DFT results

CsErSiS4 (space group P212121) by r2SCAN+rVV10 and r2SCAN (remark: signs depend on the cell's orientation) => piezoelectric strain coefficient (d14) 0.5 pC/N, piezoelectric strain coefficient (d25) 3.3 pC/N, piezoelectric strain coefficient (d36) -2.1 pC/N
InAlSb$_2$ (space group R3m) by r2SCAN+rVV10 and r2SCAN (remark: signs depend on the cell's orientation) => piezoelectric strain coefficient (d15) 2.2 pC/N, piezoelectric strain coefficient (d22) 1.0 pC/N, piezoelectric strain coefficient (d31) 0.6 pC/N, piezoelectric strain coefficient (d33) -1.1 pC/N
Pb$_2$Se$_5$ (space group P1) by r2SCAN+rVV10 and r2SCAN (remark: signs depend on the cell's orientation) => piezoelectric strain coefficient (d21) -0.8 pC/N, piezoelectric strain coefficient (d22) -17.8 pC/N, piezoelectric strain coefficient (d23) -13.5 pC/N, piezoelectric strain coefficient (d24) 5.2 pC/N, piezoelectric strain coefficient (d25) -0.8 pC/N, piezoelectric strain coefficient (d26) 17.4 pC/N
Al$_9$CrO$_{12}$(BO$_3$)$_2$ (space group P1) by r2SCAN+U and HSE06 (remark: signs depend on the cell's orientation) => piezoelectric strain coefficient (d21) 0.0 pC/N, piezoelectric strain coefficient (d22) -0.9 pC/N, piezoelectric strain coefficient (d23) 0.9 pC/N, piezoelectric strain coefficient (d24) -0.1 pC/N, piezoelectric strain coefficient (d25) -0.1 pC/N, piezoelectric strain coefficient (d26) 0.0 pC/N
Rb$_6$HgS$_4$ (space group P6$_3$mc) by r2SCAN+rVV10 and r2SCAN (remark: signs depend on the cell's orientation) => piezoelectric strain coefficient (d15) 4.0 pC/N, piezoelectric strain coefficient (d31) 10.9 pC/N, piezoelectric strain coefficient (d33) -29.3 pC/N
CaLaMnNbO$_6$ (space group Pc) by r2SCAN+U and HSE06 (remark: signs depend on the cell's orientation) => piezoelectric strain coefficient (d31) -1.0 pC/N, piezoelectric strain coefficient (d32) 2.4 pC/N, piezoelectric strain coefficient (d33) -2.5 pC/N, piezoelectric strain coefficient (d35) 4.9 pC/N
TiVO$_4$ (space group Pmn2$_1$) by r2SCAN+U and HSE06 (remark: signs depend on the cell's orientation) => piezoelectric strain coefficient (d15) -18.8 pC/N, piezoelectric strain coefficient (d24) -0.3 pC/N, piezoelectric strain coefficient (d31) -2.3 pC/N, piezoelectric strain coefficient (d32) -1.7 pC/N, piezoelectric strain coefficient (d33) 2.3 pC/N
CaY$_2$SnO$_6$ (space group R3) by DFT (r2SCAN) (remark: signs depend on the cell's orientation) => piezoelectric strain coefficient (d11) -1.0 pC/N, piezoelectric strain coefficient (d14) 0.4 pC/N, piezoelectric strain coefficient (d15) -0.5 pC/N, piezoelectric strain coefficient (d22) 0.3 pC/N, piezoelectric strain coefficient (d31) -0.1 pC/N, piezoelectric strain coefficient (d33) -4.4 pC/N